Computed values

## amorphous Si2N2O with 1.7 NH2, 3.4 OH and 3.4 NH per nm², etch step (*NH)2(*O)SiF + HF(g) → (*NH)2SiF2 + *OH (HF breaking the Si-O back bond, with a neighbouring group of the surface as the proton's relay), at the Si that starts bonded to F at 1.59, O at 1.64, N at 1.69 and N at 1.71 Å, whose 1.64 Å bond breaks, 1.18 nm² cell
HSE06-D3(BJ)//r²SCAN+rVV10 results
remark: not checked against measurements; one patch of a glass that a learned potential made; one site of one small amorphous model; the surface is metastable, as it has a lower form
adsorption energy before reaction (negative if bound): -0.91 eV
reaction energy (from the separated reactants to the product, at the best site found): -0.71 eV